DFT results

Compound  Space group  Case  experiment  Theory  Remark  Result
NaLi2Ga9Sn3P12  P3m1  -  -  r2SCAN+rVV10  -  D_calc 4.01 g cm⁻³; formation energy ΔE_cp relative to the most competing phases 35 meV per atom; crystal binding energy relative to isolated atoms 3.58 eV/atom
Be2GeSiN4  C222_1, no. 20  -  -  r²SCAN  -  magnetic moment per atom 0.00 μB/atom
ZrAuGa  F-43m  temperature: 300, mass of: Ga, mass: 204.0  -  Boltzmann equation in r2SCAN, with Ga's mass set to 204  -  share of κ_lat due to interband phonon tunnelling at 300 K (r2SCAN, Boltzmann equation, mass substitution on one element) 0.50 %; four-phonon contribution to the total scattering rate of heat-carrying phonons at 300 K with one element's mass modified (BTE, r2SCAN) 8.3 %; Λ_50 at 300 K (phonon BTE, r2SCAN, mass of one element changed) 83.2 nm; κ_ph,a (300 K, r2SCAN BTE, modified mass for one atomic species) 15.48 W m⁻¹ K⁻¹; b-direction κ_ph at 300 K from the Peierls–Boltzmann equation at the r²SCAN level, with one element assigned a different atomic mass 15.48 W m⁻¹ K⁻¹; r²SCAN Boltzmann transport lattice thermal conductivity κ_lat along c at 300 K with an artificial mass for one element 15.48 W m⁻¹ K⁻¹
InGaP2  P-4m2, no. 115  -  Ga0.5In0.5P (alloy, F-43m): band gap = 1.9 eV (298 K, direct, random alloy (disordered Ga/In))  r²SCAN  -  calculated lowest direct bandgap 1.44 eV
CuCdPt2O6  Cmmm  temperature: 300  -  Boltzmann equation in the hybrid HSE06  without scattering by spins, k-mesh untested  average κ_L at 300 K (HSE06, BTE) 34.32 W m⁻¹ K⁻¹; HSE06 Boltzmann-transport lattice thermal conductivity κ_l along the poorest-conducting direction at 300 K 21.12 W m⁻¹ K⁻¹; max-to-min anisotropy ratio of the phonon thermal conductivity at 300 K from HSE06 BTE calculations 2.51
HoGa2 (holmium digallide)  P6/mmm, no. 191  -  -  r²SCAN  -  D_calc 8.28 g cm⁻³; formation energy ΔE_cp relative to the most competing phases -68 meV per atom; density of states at the Fermi energy 0.35 per eV per atom
HfGaSb  P4/nmm, no. 129  -  -  r2SCAN+rVV10  -  D_calc 9.76 g cm⁻³; formation energy ΔE_cp relative to the most competing phases 133 meV per atom; crystal binding energy relative to isolated atoms 4.58 eV/atom; density of states at the Fermi energy 0.69 per eV per atom
CeBiNSe2  P4/nmm, no. 129  -  -  r²SCAN  -  D_calc 7.11 g cm⁻³; formation energy ΔE_cp relative to the most competing phases 50 meV per atom; crystal binding energy relative to isolated atoms 4.36 eV/atom